Al7BN8 [Cm], Pd_Al center, ordered alloy, Wyckoff position 4b coordinated by 4 N atoms at 1.90 Å on average, in the growth limit that minimizes the defect formation energy, with Pd and Al chemical potentials of -0.13 and -2.23 eV referenced to the pure elements
functional: r²SCAN with HSE06 band edges
remark: the host itself is unstable; the chemical potentials are unsure; not checked against measurements
formation energy with Fermi level in mid gap: 4.59 eV

the reaction Ru(dmpd)2* → Ru(CH3C(CH2)CHC(CH2)CH2)(dmpd)* + H* on Ru(10-15) precovered with 11.8 H per nm², 1.69 nm² cell, dmpd: 2,4-dimethylpentadienyl
functional: rev-vdW-DF2
remark: this method missed its lab check on clean surfaces' barriers; an adsorbed state may be short-lived
activation barrier from the adsorbed reactant: 0.75 eV

unmodified copper (100), ordered monolayer of the thiol C6HF5S (R-SH → RS* + ½ H2, R = pentafluorophenyl), molecular coverage 2.63 nm⁻², 1 per periodic cell
functional: BEEF-vdW on rev-vdW-DF2 geometries
remark: this kind of calculation missed its lab check; without the metal adatoms that real thiolates bind; such changes were mostly too negative
change in work function on coating: 0.44 eV

gas-phase ion-pair formation e⁻ + Mo(allyl)2 → Mo(allyl)⁺ + allyl⁻ + e⁻
functional: CCSD(T)//ωB97X-D3(BJ)
remark: not checked against measurements; a ground state's spin is unsure
thermochemical threshold energy at 0 K: 8.88 eV

amorphous 1:2:1 indium-gallium-zinc oxide, metal with a share of the trapped electrons at an O vacancy holding one H (charge -1; with two electrons trapped on metals)
functional: r2SCAN
remark: such values missed their lab check; a learned potential made the glass; some sites may ionize in a larger cell; most sites are probably less stable than at charge +1
size of the quadrupole coupling C_Q of ⁶⁷Zn (mean over 7 sites where that is Zn): 20.6 MHz
size of the quadrupole coupling C_Q of ⁶⁷Zn (lowest of 7 sites where that is Zn): 15.5 MHz
size of the quadrupole coupling C_Q of ⁶⁷Zn (highest of 7 sites where that is Zn): 28.8 MHz
scatter (1σ) of the size of the quadrupole coupling C_Q of ⁶⁷Zn (over 7 sites where that is Zn): 5.6 MHz

SiFCH3 adsorbed on Pt(111)
functional: rev-vdW-DF2
shortest bond from adsorbate Si to surface Pt: 2.33 Å
C-H bond length within the adsorbate: 1.10 Å
C-Si bond length within the adsorbate: 1.87 Å
Si-F bond length within the adsorbate: 1.62 Å

TaN [P-6m2], vacancy-mediated migration of gold, N-site substitutional–vacancy pair, vacancy also on the N site
functional: optB86b-vdW on r²SCAN geometries
remark: the same calculation in r2SCAN missed its lab check; may not be converged with the cell's size
activation energy of diffusion at a fixed vacancy concentration: 2.93 eV

gaseous LuI2, name: lutetium diiodide
functional: G0W0@ωB97X-D3(BJ)//ωB97X-D3(BJ)
remark: not checked against measurements
binding energy of occupied level 7 (counted from the highest, with levels of like energy grouped): 17.5 eV
binding energy of occupied level 8 (counted from the highest, with levels of like energy grouped): 20.4 eV
binding energy of occupied level 9 (counted from the highest, with levels of like energy grouped): 20.6 eV
binding energy of occupied level 10 (counted from the highest, with levels of like energy grouped): 37.1 eV
binding energy of occupied level 11 (counted from the highest, with levels of like energy grouped): 37.5 eV

a Si dangling bond (backed by three O) near the interface of SiO2 on Si0.5Ge0.5(001) strained to Si, 3.6 Å into the amorphous SiO2 from interface 2, total charge 0, reaction: Si• + H2S → Si-SH + H
functional: r2SCAN
remark: one path at one site in one model; an end point may not be fully relaxed; not checked against measurements
forward barrier: 0.15 eV
reverse barrier: 0.04 eV
reaction energy (final less initial state): 0.11 eV

gaseous n-C3F7I, name: heptafluoro-1-iodopropane
functional: binary-encounter-Bethe (BEB) theory on Hartree-Fock orbitals with an ωB97M-V threshold
remark: this method missed its lab check
peak total electron-impact ionization cross section: 14.4 Å²

amorphous Hf2Si2O5N2, one H2O molecule, at one cell's lowest site, centred 2.45 Å from the nearest atom of the undisturbed glass, closest contact H to O 1.98 Å, at rest
functional: r²SCAN+rVV10
remark: a learned potential made the glass; for the intact gas, which may also react with the glass
harmonic wavenumber of the guest with the glass held still (7th highest mode): 350 cm-1
harmonic wavenumber of the guest with the glass held still (8th highest mode): 230 cm-1
harmonic wavenumber of the guest with the glass held still (9th highest mode): 150 cm-1

interstitial oxygen in amorphous indium gallium zinc oxide (In:Ga:Zn = 3:1:1), where, in charge state 0, a peroxide bond joins an O lying 1.99 Å from Zn and 2.18 Å from In to an O lying 2.15, 2.24 and 2.64 Å from three In atoms
functional: DD-PBE0
remark: a learned potential made the glass; not checked against measurements, and a related check on crystals missed; a single hole may be bound too weakly; one site in one model; includes a lasting rearrangement of the glass
transition level below conduction band (-1/-2): 1.37 eV
transition level above valence band (-1/-2): 1.60 eV